Simulation summary

VTe2 (P-3m1, trigonal) by r²SCAN+rVV10 => magnetic moment per atom 0.00 μ_B/atom